Computed values

Within LC-ωPBE-D3(BJ)/SMD//B3LYP-D4, the aqueous etch step in which acid hydrolysis with H₃O⁺ breaks the Si-N bond of Si(OH)₂-NH in silicon nitride modeled as the ring cluster Si(OH)₂NH(SiH₂NH)₃ (3 extra explicit H2O, [etchant] = 1 M, associative alternative to the lowest pathway found) (remark: this method missed its lab check; ωB97M-V's Si-N barriers are far below those from measured etch rates) is found to have an overall free-energy barrier ΔG‡ (25 °C, largest climb from the reactants or any earlier minimum) of 52.6 kJ/mol.

Within LC-ωPBE-D3(BJ)/SMD//B3LYP-D4, H₃PO₄-assisted hydrolysis of the B–O bond in the B₂O₃ cluster model B(OH)₂-OB(OH)₂ in aqueous solution (explicit solvation by 3 further H2O, 1 mol dm⁻³ etchant, by an associative mechanism) (remark: this method missed its lab check) is found to have an overall free-energy barrier ΔG‡ (25 °C, largest climb from the reactants or any earlier minimum) of 45.6 kJ/mol and a log10 of the pseudo-first-order Eyring rate constant per bond in s⁻¹ at 25 °C and 1 mol/L etchant of 4.8.

Within ωB97M-V/C-PCM//B3LYP-D4, the silicon nitride wet-etch step in which two HF molecules cleave the Si-N bond of the model cluster Si(NH₂)₃-N(SiH₃)₂ in water (3 more waters included explicitly, 1 mol dm⁻³ etchant with its components already associated, proceeds associatively) (remark: this method missed its lab check; probably overstates the barrier, as another protonated group would leave first; another path, with a much lower barrier, may be taken instead; ωB97M-V's Si-N barriers are far below those from measured etch rates) is found to have an overall free-energy barrier ΔG‡ (25 °C, largest climb from the reactants or any earlier minimum) of 80.0 kJ/mol and a log10 of the per-bond transition state theory rate in s⁻¹ at 25 °C with 1 M preformed etchant complex of -1.2.

Ge–Si bond cleavage in GeHF₂-SiH₃ (a cluster model of SiGe) by F⁻ in aqueous solution (3 extra explicit H2O, [etchant] = 1 M, associative alternative to the lowest pathway found) was studied in LC-ωPBE-D3(BJ)/SMD//B3LYP-D4 (remark: this method missed its lab check; rough, as a constrained structure stands in for a saddle; ωB97M-V's barriers for Ge and SiGe are far above those from measured etch rates), where its overall free-energy barrier ΔG‡ (25 °C, largest climb from the reactants or any earlier minimum) equals 168.0 kJ/mol.

Zr–O bond cleavage in ZrF₃-OZr(OH)₃ (a cluster model of ZrO₂) by F⁻ in aqueous solution (3 extra explicit H2O, [etchant] = 1 M, incoming ligand coordinates to the metal first) was studied in r2SCAN-D4/SMD//B3LYP-D4 (remark: this method missed its lab check; the metal has fewer neighbors than in many solids, so may react far more easily than its film; the metal may hold too few waters; ωB97M-V's barriers on metals are below measured ones; forms with a further bridge, which can be much lower, were left out), where its overall free-energy barrier ΔG‡ (25 °C, largest climb from the reactants or any earlier minimum) equals 64.2 kJ/mol and its log10 of the pseudo-first-order Eyring rate constant per bond in s⁻¹ at 25 °C and 1 mol/L etchant equals 1.6.

Within r2SCAN-D4/SMD//B3LYP-D4, the aqueous reaction of water with the SiGe model cluster GeH(GeH₃)(SiH₃)-SiH₃ that breaks the Ge–Si bond (3 additional explicit water molecules, pure water, direct pathway without an adduct) (remark: this method missed its lab check; ωB97M-V's barriers for Ge and SiGe are far above those from measured etch rates) is found to have an overall free-energy barrier ΔG‡ (25 °C, largest climb from the reactants or any earlier minimum) of 200.6 kJ/mol and a log10 of the reaction rate per bond in 1/s from the Eyring equation for pure water at 25 °C of -22.3.

the aqueous cleavage of the Ge-Si bond of Ge(SiH3)F2-SiH3 (a cluster model of SiGe) by F⁻ (3 further explicit waters, etchant at 1 mol/L, an alternative to the lowest path found, associative path) was studied in ωB97M-V/SMD//B3LYP-D4 (remark: this method missed its lab check; rough, as a constrained structure stands in for a saddle; ωB97M-V's barriers for Ge and SiGe are far above those from measured etch rates), where its overall free-energy barrier ΔG‡ (25 °C, largest climb from the reactants or any earlier minimum) equals 134.9 kJ/mol.

the aqueous cleavage of the Si-O bond of C6H18O3Si3 (SMILES C[Si]1(C)O[Si](C)(C)[O:2][Si:1](C)(C)O1, between its mapped atoms) by OH⁻ (explicit solvation by 3 further H2O, 1 mol dm⁻³ etchant, by an associative mechanism) was studied in r2SCAN-D4/SMD//B3LYP-D4 (remark: this method missed its lab check), where its overall free-energy barrier ΔG‡ (25 °C, largest climb from the reactants or any earlier minimum) equals 67.7 kJ/mol and its log10 of the pseudo-first-order Eyring rate constant per bond in s⁻¹ at 25 °C and 1 mol/L etchant equals 0.9.

the reaction of HF₂⁻ with the SiGe oxide model cluster Ge(OH)₂F-OSiH₃ in water that breaks the Ge–O bond (explicit solvation by 3 further H2O, 1 mol dm⁻³ etchant, by an associative mechanism) was studied in ωB97M-V/C-PCM//B3LYP-D4 (remark: this method missed its lab check), where its overall free-energy barrier ΔG‡ (25 °C, largest climb from the reactants or any earlier minimum) equals 35.8 kJ/mol and its log10 of the pseudo-first-order Eyring rate constant per bond in s⁻¹ at 25 °C and 1 mol/L etchant equals 6.5.

Within LC-ωPBE-D3(BJ)/SMD//B3LYP-D4, the aqueous cleavage of the Si-Si bond of SiH(SiH3)(OH)-SiH3 (a cluster model of silicon) by F⁻ (3 further explicit waters, etchant at 1 mol/L, associative path) (remark: this method missed its lab check; rough, as its top isn't a saddle) is found to have an overall free-energy barrier ΔG‡ (25 °C, largest climb from the reactants or any earlier minimum) of 80.7 kJ/mol and a log10 of the pseudo-first-order Eyring rate constant per bond in s⁻¹ at 25 °C and 1 mol/L etchant of -1.3.

ethylenediamine-assisted hydrolysis of the Si–N bond in the silicon nitride cluster model Si(NHSiH₃)₂(OH)-NHSiH₃ in aqueous solution (3 extra explicit H2O, [etchant] = 1 M, associative alternative to the lowest pathway found) was studied in LC-ωPBE-D3(BJ)/SMD//B3LYP-D4 (remark: this method missed its lab check; ωB97M-V's Si-N barriers are far below those from measured etch rates), where its overall free-energy barrier ΔG‡ (25 °C, largest climb from the reactants or any earlier minimum) equals 60.9 kJ/mol.

Within ωB97M-V/C-PCM//B3LYP-D4, the cleavage of the Si–Si bond in the Si cluster model Si(OH)₃-SiH₃ by aqueous HF₂⁻ (explicit solvation by 2 further H2O, 1 mol dm⁻³ etchant, by an associative mechanism) (remark: this method missed its lab check) is found to have an overall free-energy barrier ΔG‡ (25 °C, largest climb from the reactants or any earlier minimum) of 43.8 kJ/mol and a log10 of the pseudo-first-order Eyring rate constant per bond in s⁻¹ at 25 °C and 1 mol/L etchant of 5.1.

Within PBE0-D3(BJ)/SMD//B3LYP-D4, the reaction Si(OH)₃-OTi(OH)₃ + HF₂⁻ (aqueous Si–O cleavage, Ti silicate cluster model) (explicit solvation by 3 further H2O, 1 mol dm⁻³ etchant, by an associative mechanism) (remark: this method missed its lab check; the metal has fewer neighbors than in many solids, so may react far more easily than its film; the metal may hold too few waters; forms with a further bridge, which can be much lower, were left out) is found to have an overall free-energy barrier ΔG‡ (25 °C, largest climb from the reactants or any earlier minimum) of 54.0 kJ/mol and a log10 of the pseudo-first-order Eyring rate constant per bond in s⁻¹ at 25 °C and 1 mol/L etchant of 3.3.

the aqueous cleavage of the B-O bond of B(OH)2-OPO(OH)2 (a cluster model of borophosphosilicate glass) by F⁻ (explicit solvation by 3 further H2O, 1 mol dm⁻³ etchant, by an associative mechanism) was studied in LC-ωPBE-D3(BJ)/SMD//B3LYP-D4 (remark: this method missed its lab check), where its overall free-energy barrier ΔG‡ (25 °C, largest climb from the reactants or any earlier minimum) equals 38.6 kJ/mol and its log10 of the pseudo-first-order Eyring rate constant per bond in s⁻¹ at 25 °C and 1 mol/L etchant equals 6.0.

Within ωB97M-V/C-PCM//B3LYP-D4, the aqueous cleavage of the Si-N bond of Si(OSiH3)2(OH)-NHSiH3 (a cluster model of silicon oxynitride) by water (helped by H3PO4) (3 further explicit waters, etchant at 1 mol/L, associative path) (remark: this method missed its lab check; ωB97M-V's Si-N barriers are far below those from measured etch rates) is found to have an overall free-energy barrier ΔG‡ (25 °C, largest climb from the reactants or any earlier minimum) of 63.2 kJ/mol and a log10 of the pseudo-first-order Eyring rate constant per bond in s⁻¹ at 25 °C and 1 mol/L etchant of 1.7.

Within ωB97M-V/C-PCM//B3LYP-D4, the aqueous cleavage of the Si-O bond of Si(CH3)3-OSi(OH)3 (a cluster model of a silylated oxide or low-k film) by H2SO4 (3 extra explicit H2O, [preassociated etchant] = 1 M, direct route, no adduct) (remark: this method missed its lab check) is found to have an overall free-energy barrier ΔG‡ (25 °C, largest climb from the reactants or any earlier minimum) of 93.3 kJ/mol and a log10 of the per-bond transition state theory rate in s⁻¹ at 25 °C with 1 M preformed etchant complex of -3.6.